DFT results

| compound | symmetry | system | functional | remark | result |
|---|---|---|---|---|---|
| ZnO (wurtzite), Be content 41.7% of cation sites | - | fully relaxed Zn$_{28}$Be$_{20}$O$_{48}$ supercell, one special quasi-random structure | r2SCAN+rVV10 | - | volume per cation site 18.90 Å³; c/a ratio 1.620; average internal parameter u 0.3777 |
| an isolated pair of neutral S atoms | - | lowest electronic state found, relative to the separate atoms | scalar-relativistic LDA | not checked against measurements | interaction energy at a separation of 0.45 Å 865.6 eV; interaction energy at a separation of 0.5 Å 640.7 eV; interaction energy at a separation of 0.6 Å 376.2 eV; interaction energy at a separation of 0.7 Å 238.2 eV; interaction energy at a separation of 0.8 Å 158.8 eV; interaction energy at a separation of 0.9 Å 105.4 eV |
| gas-phase reaction Si(CH2Ph)(NMe2)3 → Si(NMe2)3 + CH2Ph | - | - | a collision-limit estimate on CCSD(T)//PBE0-D3(BJ) | not checked against measurements | upper-bound log10 k(p→∞) at 200 °C, with k in s⁻¹ -16.4; upper-bound log10 k(p→∞) at 300 °C, with k in s⁻¹ -9.9; upper-bound log10 k(p→∞) at 400 °C, with k in s⁻¹ -5.3 |
| the fcc Cu(111) / 7.5 B atoms per nm² / fcc Cu(111) junction | - | listed from the bottom up, close-packed rows parallel, the two leads aligned | r2SCAN meta-GGA | an idealized interface | mean net Bader charge on interlayer B -0.24 e; nearest-neighbor B-Cu distance (shortest) 2.03 angstrom |
| otherwise H-covered Ge(110) | - | band of the rock of SiH3 bonded to Ge (2 modes per cell) at the reacting site after the step SiH4(g) → SiH3* + H* (at two bonded surface atoms (bare Ge and bare Ge)), 1.4 nm² cell | r2SCAN+rVV10 | the product may have lower forms | ω$_{harm}$ (intensity-weighted mean) 504 cm-1; harmonic frequency with H replaced by D 375 cm-1 |
| a free-standing (001) film of 6 cation layers cut from non-polar orthorhombic (Pbcn) HfO2 | - | indexed on a 4.9 × 5.7 × 5.2 Å cell, with 2 H2O taken up on each face per 28 Å² cell | r2SCAN on r2SCAN+rVV10 geometries | not checked against measurements | E$_{form}$ from bulk monoclinic P21/c and free molecular H$_{2}$O at 0 K 20.6 meV per cation; total energy of the corresponding bulk phase relative to the bulk m-phase (P21/c) 92.7 meV per cation |
| Mo(NH)I$_{2}$* dissociation to MoI$_{2}$* + NH* on β-Mo$_{2}$N(001) (Mo/N termination) | - | - | optB88-vdW//rev-vdW-DF2 | the same calculation in rev-vdW-DF2 missed its lab check; the program warned about an electronic state | transition-state energy relative to the adsorbed reactant 0.80 eV |
| densified amorphous SiO2 | - | reaction Si-O + H2O → Si-OH + H-O of one molecule with one Si-O bond, at one 1.65 Å bond picked for a low transition state, with the attacked Si bonded to 4 O, and the leaving O to 2 Si at an angle of 123° to the bond | r2SCAN on r2SCAN+rVV10 geometries | the same calculation in r2SCAN+rVV10 missed its lab check on reaction energies; the glass is a bond-switching model | ΔE$_{r}$ with respect to the isolated gas molecule and the empty glass host (exothermic if < 0) -0.69 eV |
| interstitial H near the SiO$_{2}$/Si(111) interface | - | 2.5 Å into Si, measured from interface 2, 2 Si bonds (q = +1), 1 Si bonds (q = -1) | r2SCAN meta-GGA | one site in one model; the same calculation in HSE06 missed its lab check | trap energy E$_{T}$ − E$_{V}$ for the +1/-1 transition, referenced to the Si valence band 0.56 eV |
| adsorbed palladium cluster of 5 atoms on the clean W-terminated WC(0001) surface | - | most stable structure located, not reacted with the substrate | RPBE | the same calculation in r2SCAN+rVV10 missed its lab check; a larger cell may hold a lower, longer shape; this method wrongly makes the bulk metal magnetic | excess energy per atom relative to the bulk metal -0.73 eV |
| dissociation of SiCl$_{2}$OC(CH$_{3}$)(CHC(CH$_{3}$)(O))* into SiClOC(CH$_{3}$)(CHC(CH$_{3}$)(O))* and Cl* on Ru/Si-terminated RuSi(110) (CsCl structure) | - | - | optB88-vdW//rev-vdW-DF2 | not checked against measurements | surface reaction energy ΔE, each adsorbate in its own cell 0.49 eV |
| H-precovered Si(001)-(2×1), reaction site excepted, with one Sb atom in the subsurface directly under the site | - | reaction SiHCl3(g) → SiHCl2* + Cl* (dissociative adsorption) at the two atoms of one dimer (bare Si and bare Si), cell cross-section 2.36 nm² parallel to the surface | rev-vdW-DF2//r2SCAN+rVV10 | not checked against measurements | adsorption energy of the reactant before it reacts (negative values mean binding) -0.39 eV; reaction energy from separated reactants to product -1.48 eV |
| C vacancy with 3 N in place of 3 Si beside it near the interface of SiO2 on the polar faces of 4H-SiC | - | depth 3.8 Å in the 4H-SiC, SiO$_{2}$ on Si-face (0001), interface 1 | HISS | one site in one model; shallow levels aren't counted; the defect moves or rebonds away from this site; includes a wider rearrangement of the stack; probably a metastable form; a broken-symmetry spin state | q(E$_{F}$ = E$_{VBM}$), 4H-SiC 4 e; stable charge state for E$_{F}$ at the 4H-SiC conduction band minimum -3 e |
| am-InGaZnO$_{4}$ | - | O atom (bonded to 2 In and 1 Ga; 3.48 Å from the defect) at an O vacancy holding one H (charge -1; as H on metal; the missing O was bonded to 2 Ga and 1 Zn; nearest metals In at 2.0 Å, In at 2.1 Å, In at 2.4 Å, Ga at 2.8 Å and Ga at 3.5 Å) | HSE06 on r2SCAN geometries | such values missed their lab check; a learned potential made the glass; it may ionize in a larger cell; metals trap two of the electrons, and in HSE06 such forms are almost never as stable as charge +1 | C_Q(¹⁷O) 5.27 MHz |
| Ni$_{2}$Si | Pnma, no. 62 | silicon atoms randomly occupying nickel lattice sites, c = 6.2/100 per lattice site, or 9% relative to Ni sites only | r2SCAN on PBEsol geometries | - | electronic density of states at the Fermi energy, N(E$_{F}$) 0.38 states/(eV atom) |
| clean Ir(111) | - | surface Ir atom (bonded to 9 Ir, and to N of the adsorbate; 0.2 Å above the adsorbate-free surface's top heavy atom) beside reacted N2O (split into N2 (on Ir) and O (on Ir)), coverage 0.98 × 10¹⁴ cm⁻² | r2SCAN+rVV10 | other products may be lower | shortest Ir–Ir bond 2.71 angstrom; maximum bond distance r$_{max}$(Ir–Ir) 2.82 angstrom; distance from surface Ir to the bonded N atom of the adsorbate 1.93 angstrom |